DFT results

formula	symmetry	case	theory	remark	result
4H-silicon carbide	-	ruthenium atom occupying a silicon lattice site, on the 2b site with 4 C neighbours at a mean 1.89 Å	r2SCAN meta-GGA	-	nearest-neighbour Ru–C distance, charge state -1 2.02 angstrom; off-center displacement of Ru (charge state -1) 0.03 angstrom
TiB2 (titanium diboride)	P6/mmm, No. 191	hydrogen diffusing interstitially, no tunneling, in the fastest direction, within the (001) plane, under 1 bar of H2, as if the solution stayed dilute and no compound formed	r2SCAN+rVV10 + harmonic transition-state theory on rescaled r2SCAN geometries and vibrations	not checked against measurements	log10 P (permeability in atoms/m/s, T = 100 °C) -9.7; log10 P (permeability in atoms/m/s, T = 400 °C) 2.9; log10 P (permeability in atoms/m/s, T = 800 °C) 8.8
the reaction Ir(cyclo[C(CHCH3)CHCHCHCH])(cod)* → Ir(cod)* + cyclo[C(CHCH3)CHCHCHCH]* on Si-terminated IrSi(011) (axes b < a < c)	-	cod: 1,5-cyclooctadiene	harmonic transition-state theory on r2SCAN+rVV10//rev-vdW-DF2	the same calculation in rev-vdW-DF2 missed its lab check on barriers; no saddle was found on the path	decadic logarithm of the forward rate coefficient in s⁻¹ at 200 °C 9.8; decadic logarithm of the forward rate coefficient in s⁻¹ at 300 °C 10.6; decadic logarithm of the forward rate coefficient in s⁻¹ at 400 °C 11.1; log10(k_rev/s⁻¹) at 300 °C, per site at unit coverages 0.8
wurtzite-phase Al0.67Sc0.33N (0001) layer between two grounded Ti-terminated TiC (111) contacts	-	8 cation planes thick, ordered alloy with zigzag chains of the rarer cation, rock-salt TiC strained to fit the film, abrupt single-domain model	TASK on r2SCAN+rVV10 geometries	the same calculation in r2SCAN+rVV10 missed its lab check; the electrode is strained by up to 7.1%; a band edge is near the Fermi level in r2SCAN+rVV10, so carriers may spill into the film; includes any change in the interface's bonding	electron barrier with polarization pointing away from the electrode minus that with it pointing toward the electrode 0.55 eV
one tungsten atom on a free-standing, defect-free hexagonal BN monolayer	-	where it lands	r2SCAN+rVV10	this method missed its lab check	vertical distance from the sheet midplane 2.73 angstrom
non-crystalline In-Zn oxide of metal composition In:Zn = 1:3	-	O atom (bonded to 1 In and 3 Zn; 3.03 Å from the defect) at an O vacancy holding two H (charge 0; as two H on metals; the missing O was bonded to 1 In and 3 Zn; nearest metals Zn at 1.9 Å, Zn at 2.1 Å, Zn at 2.2 Å, In at 2.3 Å and Zn at 3.0 Å)	r2SCAN meta-GGA	such values missed their lab check; a learned potential made the glass	¹⁷O QCC (C_Q) -1.65 MHz; asymmetry parameter η of the electric field gradient tensor 0.51
Ru_6 cluster on the clean IrO2(110) surface	-	lowest flat-lying form	r2SCAN+rVV10	may include a change of the surface itself; the thin slab distorts	r_min(Ru-Ru) within the cluster 2.35 angstrom; d_min to surface O 2.02 angstrom; cluster net charge from Bader analysis 2.79 e; cluster-projected net spin moment, Hirshfeld scheme 0.5 Bohr magnetons; E_adh, frozen free-cluster reference (positive = bound) 16.56 eV
underdense amorphous InGaZnO4 of density 5.24 g/cm³	-	In atom (bonded to 4 O; to 5 O without the defect; 2.45 Å from the defect) at an O vacancy (charge 0; the missing O was bonded to 2 In and 1 Ga; nearest metals In at 2.4 Å, In at 2.5 Å, Ga at 3.1 Å, Ga at 3.4 Å and In at 3.5 Å)	r2SCAN meta-GGA	such values missed their lab check, which had only other elements; a learned potential made the glass	¹¹⁵In NQCC (C_Q) 333 MHz; asymmetry parameter η of the electric field gradient tensor 0.17
α-cristobalite SiO2(101) slab with single (Q3) silanols at a coverage of 4.9 nm⁻²	-	B atom (bonded to 3 H, and to O of the surface) of intact adsorbed BH3, coverage 0.61 per nm²	r2SCAN ΔSCF on r2SCAN+rVV10 geometries	not checked against measurements	B 1s core-level shift with respect to B bound to 3 H atoms in gaseous BH3 -2.94 eV; initial-state term of ΔEB(B 1s) relative to B attached to 3 H in BH3 gas -0.97 eV; screening contribution to the B 1s binding energy shift with respect to B bound to 3 H atoms in gaseous BH3 -1.97 eV
WF6 adsorption on fluorinated bixbyite In2O3(111), bridging F coverage 3.4 nm⁻²	-	coverage 0.56 per nm², reacted: split into WF5 (on In and O) and F (on In), 1 W-F bond opened	r2SCAN+rVV10	not checked against measurements; other products may be lower	E_ads for reactive adsorption from the gas phase (negative if exothermic) -2.15 eV
zinc-blende gallium(III) phosphide	-	oxygen atom occupying a phosphorus lattice site complexed with a zinc atom occupying a gallium lattice site, charge 0, C3v symmetry, local vibrational mode: the highest of 2, 2-fold degenerate	HSE06 at r2SCAN's lattice	may lie within the host's longitudinal optical band	ω_harm (64-site cell, 1 k-point) 427 cm-1
baddeleyite-type hafnia	-	cadmium atom occupying a hafnium lattice site, charge -2, atom: O with 2 Hf at 1.97 to 2.05 Å and 1 Cd at 2.19 Å, 2.2 Å from the defect	r2SCAN ΔSCF	such values missed their lab check	O 1s core-level shift relative to the same site in the perfect crystal -0.98 eV; ΔEB(O 1s) relative to the perfect-crystal O site average -1.23 eV; initial-state contribution to the O 1s core-level shift relative to the same site in the perfect crystal -0.89 eV; screening contribution to the O 1s binding-energy shift with respect to the corresponding site in the pristine crystal -0.09 eV
non-crystalline In-Zn oxide of metal composition In:Zn = 1:1	-	O atom (of a hydroxyl; neighbours In at 2.15 Å (which has 6 O), In at 2.18 Å (6 O), In at 2.54 Å (6 O); H at 0.993 Å; 0.99 Å from the defect) at interstitial H (charge +1; as a hydroxyl; nearest metals In at 2.6 Å, Zn at 2.6 Å, In at 2.7 Å, In at 2.9 Å and In at 3.0 Å)	HSE06 ΔSCF on r2SCAN geometries	a learned potential made the glass; includes a lasting rearrangement of the glass; without the cell's charged background, about 0.2 eV higher per unit of positive charge	O 1s core-level binding energy shift relative to the O average in the defect-free film 1.41 eV
2H-MoS2	P63/mmc	N on S's site next to a vacancy of S, 2H polytype, at the measured lattice, charge +1, C3v symmetry, atom: the defect's N, with 3 Mo as neighbours	r2SCAN meta-GGA	the structure may be metastable in r2SCAN	ωE (stiffest axis, all other atoms clamped) 680 cm-1; ν̃_E (intermediate-stiffness axis, all other atoms fixed) 677 cm-1; Einstein wavenumber along the softest principal axis (all other atoms fixed) 409 cm-1
amorphous Si3N4 with 4.3×10¹⁴ cm⁻² NH2 and 4.3×10¹⁴ cm⁻² NH	-	reaction N-H* + MoCp2H2 → N-MoH2(C5H5)* + CpH (MoCp2H2 = bis(cyclopentadienyl)dihydridomolybdenum), 1.16 nm² cell, gas at 10 Pa	transition-state theory on optB88-vdW//r2SCAN+rVV10	r2SCAN+rVV10 missed its lab check on sticking probabilities; its edge-sharing tetrahedra may be unusually reactive; one patch of a glass that a learned potential made; the slab has a lower form	kB T² d ln k/dT for the reaction from the adsorbed state at 250 °C 1.94 eV; log10[k(250 °C)/s⁻¹] for the adsorbed precursor state reacting -7.0; log10 of the back-reaction rate constant in s⁻¹ at 250 °C 5.6; log10 of the probability of reaction per gas-surface collision at 250 °C -16.1
gaseous PH2(OSiMe3)	-	name: (trimethylsiloxy)phosphine	PBE0-D3(BJ)//ωB97X-D3(BJ)	not checked against measurements; the ion is at best metastable	AEA -0.48 eV; negative-ion vertical detachment energy 2.05 eV
Rh (rhodium metal)	Fm-3m, No. 225	freestanding 0.4 nm (110) film, 3 atomic layers	RPBE on rescaled r2SCAN geometries	not checked against measurements	energy per atom relative to the bulk crystal at 0 K 0.908 eV/atom; surface excess energy based on nominal area at 0 K 2.08 J/m2
AlN(0001), with NH2 on three in four of the top Al atoms and NH3 on the rest	-	reaction Mo(cht)(CO)3 → Mo(cht)(CO)2* + CO (Mo(cht)(CO)3 = tricarbonyl(cycloheptatriene)molybdenum), 1.00 nm² cell, gas at 10 Pa	transition-state theory on optB88-vdW//r2SCAN+rVV10	r2SCAN+rVV10 missed its lab check on sticking probabilities; the polar slab has an unscreened field	log10(r_net / s⁻¹) per site at 150 °C, competing reactions neglected -12.2; log10(r_net / s⁻¹) per site at 250 °C, competing reactions neglected -10.1; log10(r_net / s⁻¹) per site at 350 °C, competing reactions neglected -8.6; log10(r_net / s⁻¹) per site at 450 °C, competing reactions neglected -7.5
the reaction CH2NH* → CHNH* + H* on Mo(321)	-	-	rev-vdW-DF2	this method missed its lab check	ETS − EIS, with the adsorbed reactant as initial state 0.45 eV; apparent activation energy relative to the gas-phase reactant -2.23 eV
an isolated pair of neutral Y and Rh atoms	-	lowest electronic state found, the interaction energy over the bare nuclei's repulsion	scalar-relativistic r2SCAN	not checked against measurements	screening function at an interatomic distance of 0.7 Å 0.0238; screening function at an interatomic distance of 0.8 Å 0.0164; screening function at an interatomic distance of 0.9 Å 0.0110; screening function at an interatomic distance of 1 Å 0.00723; screening function at an interatomic distance of 1.1 Å 0.00476; screening function at an interatomic distance of 1.2 Å 0.00309
cluster of 6 tungsten atoms on the (0001) face of α-Al2O3 fluorinated with 15.3 bridging fluorine atoms per square nanometer	-	lowest form found, unreacted with the surface	rev-vdW-DF2	the same calculation in r2SCAN+rVV10 missed its lab check; rests on an intact structure that is metastable against reacting with the surface	average adatom–adatom binding energy per atom of the cluster, isolated-adatom reference (positive = attractive) 4.85 eV; binding energy of one atom to the rest of the adsorbed cluster, relative to an isolated adatom (positive if bound) 6.29 eV; energy per atom relative to the bulk metal 3.73 eV; E_bind per atom, free-atom reference (positive = stable) 5.00 eV; dissociation energy into adsorbed 4-atom and 2-atom clusters 7.61 eV; dissociation energy into adsorbed 3-atom and 3-atom clusters 7.73 eV
the aqueous cleavage of the Si-N bond of Si(NHSiH3)(NH2)2-NH2 (a cluster model of silicon nitride) by water (helped by H3PO4)	-	3 further explicit waters, etchant at 1 mol/L, associative path	ωB97M-V/C-PCM//B3LYP-D4	this method missed its lab check; ωB97M-V's Si-N barriers are far below those from measured etch rates	Gibbs free energy barrier at 25 °C (largest rise from the reactants or any preceding minimum) 26.6 kJ/mol; log10 of the Eyring rate constant per bond (s⁻¹) at 25 °C and 1 M etchant 8.1
Si(111):F with one F per top Si	-	etch step (*Si)SiF3 + F(g) → *Si• + SiF4(g) (F• breaking the last Si-Si back bond; once the site has reacted with 2 F2), 1.15 nm² cell	RPBE//r2SCAN+rVV10	not checked against measurements; an adsorbed atom starts beneath the surface	overall reaction energy, separated reactants to separated products -5.47 eV
cubic Y2O3	Ia-3	vacancy of Y, charge +2, spin 3/2, on the Y site with 6 O at a mean 2.28 Å, about C2 symmetry, nucleus: Y with 6 O at 2.18 to 2.62 Å, 4.75 Å from the atom with the most spin, mean of 2 alike	DD-PBE0 on HSE06 geometries	the state is in doubt; the ground state is unsure; the isotropic part lacks core polarization	A_iso(⁸⁹Y) 0.41 MHz; anisotropic ⁸⁹Y hyperfine parameter b (A∥ = a + 2b) -0.08 MHz
amorphous In-Ga-Zn oxide (In:Ga:Zn = 1:1:2)	-	O atom (of a hydroxyl; neighbours Ga at 1.91 Å (which has 4 O), Zn at 2.00 Å (4 O); H at 0.968 Å; 0.97 Å from the defect) at interstitial H (charge +1; as a hydroxyl; nearest metals Ga at 2.4 Å, Zn at 2.5 Å, Ga at 3.2 Å, In at 3.3 Å and In at 3.6 Å), 1 eV broadening, energy scale calibrated to ZnO's measured peak	r2SCAN with half a core hole	not checked against measurements; a learned potential made the glass	O K-edge peak absorption cross section (single peak) 1.58 Mb
N on O's site in amorphous In-Ga-Zn oxide (In:Ga:Zn = 1:1:4)	-	at an O site originally bonded to Ga at 1.82 Å, Zn at 1.90 Å, Zn at 1.94 Å	DD-PBE0	a learned potential made the glass; not checked against measurements, and a related check on crystals missed; a single hole may be bound too weakly; one site in one model	(+/0) thermodynamic transition level below the conduction band edge 1.29 eV; (0/-) thermodynamic transition level below the conduction band edge 0.88 eV; (+/0) thermodynamic transition level above the valence band edge 2.00 eV; (0/-) thermodynamic transition level above the valence band edge 2.41 eV
Si solute atom at a CSL interface of Mo(110) and Ti(0001)	-	one solute atom per 1.05 nm², matched at 15:14 surface cells, rotated by 0.4°, Ti strained by 1.4% and -0.6%	DFT (PBEsol)	not checked against measurements; an idealized interface, with no sites tried inside the Ti; the partner has distorted	solute segregation energy to the lowest-energy site from a substitutional site in bulk Mo (negative if bound) -1.46 eV
aqueous reaction Si(NH2)2(OH)-NHSiH3 + F⁻ (Si–N cleavage, SiN_x cluster model)	-	3 further explicit waters, etchant at 1 mol/L, associative path	LC-ωPBE-D3(BJ)/SMD//B3LYP-D4	this method missed its lab check; ωB97M-V's Si-N barriers are far below those from measured etch rates	Gibbs free energy barrier at 25 °C (largest rise from the reactants or any preceding minimum) 76.1 kJ/mol; log10 of the Eyring rate constant per bond (s⁻¹) at 25 °C and 1 M etchant -0.5
gas-phase reaction F2 → 2 F	-	-	a collision-limit estimate on PBE0-D3(BJ) with Lindemann falloff	not checked against measurements	lg(k_upper / s⁻¹) at 300 °C, 100 Pa of N2 -5.5
delta-tungsten carbide	-	-	r2SCAN meta-GGA	not checked against measurements	aa component of the squared intraband plasma frequency, (ħω_p,aa)² 9.93 eV²; ħ²ω_p² (Drude, E ∥ c) 9.53 eV²
clean (001) surface of C54-TiSi2	-	reaction HfCp(NMe2)3 → Hf(C5H5)(NMe2)2* + NMe2* (HfCp(NMe2)3 = (cyclopentadienyl)tris(dimethylamido)hafnium), 1.57 nm² cell	r2SCAN+rVV10	not checked against measurements; other bonds change too; the slab has a lower form	energy of the adsorbed products relative to the separated reactants -2.70 eV
antipolar orthorhombic ZrO2 (space group Pbca) in which lanthanum and gadolinium substitute for 3.12% and 3.12% of the cations, respectively, and 1.56% of the oxygen sites are left empty to compensate	-	stress-free, one quasi-random Zr30LaGdO63 cell	DFT-LDA	not checked against measurements	shortest axis of the pseudocubic unit cell 5.006 angstrom; pseudocubic lattice parameter bpc, with apc ≤ bpc ≤ cpc 5.065 angstrom; longest pseudocubic lattice parameter 5.230 angstrom